Computed values

At the PBEsol level, CuAlI4 (space group I-4) shows a cell volume per atom of 35.6 Å^3/atom.
According to r2SCAN, La6Zn4AlIn (space group I4/mmm) has a density of 6.239 g/cm³, a mean nearest-neighbor separation of 3.270 angstrom, an a-axis length of 5.317 angstrom, a cell parameter along the c axis of 23.29 angstrom and a ⟨d⟩ from the In site to its 8 NNs of 3.376 angstrom.
At the PET-OMat-S (machine-learned potential) level, KBC (space group P-6m2) shows a Hill shear modulus of 88.52 GPa, a modulus of elasticity (Hill average) of 211.5 GPa, a C11 of 373.5 GPa, a C12 of 70.32 GPa, a C13 of -18.01 GPa and a C33 of 261.2 GPa.
At the r2SCAN level, δ-titanium mononitride (-2% equibiaxial strain in (111)) (remark: without LO-TO splitting) shows a highest optical phonon frequency at Γ of 555 cm^-1.
At the r2SCAN level, Na2CuSnCl6 (space group R3) shows a formation energy of -1.37 eV/atom.
At the N12 level, Al4BAs3P2 (space group R3m) shows a harmonic mean of the directional hole effective masses of 0.242 m0.
At the HSE06 level, Sr2PdAuN (space group P4/mmm) (remark: doubtful) shows a calculated VBM–CBM gap of 0.23 eV.
At the rVV10 level, SnHfSSe3 (space group P3m1) shows a K_0 of 36 GPa.
At the HSE06+D3(BJ) level, Sb2S2Te (space group R-3m) (+0.75% equibiaxial strain in (0001)) shows a calculated min. direct gap of 1.241 eV.
According to optB86b-vdW, WRu2Ni (space group P4/mmm) (uniaxial [001] strain of -2%) has a cell volume per atom of 13.3 Å^3/atom.
At the MACE-MPA-0 (machine-learned potential) level, Zr3AgZn2 (space group P4mm) shows a lowest optical phonon frequency at Γ (imaginary shown as negative) of 71.58 cm^-1.
According to r2SCAN, Cs2NaTaTe2Se2 (space group C2) has a static relative permittivity of 7.6.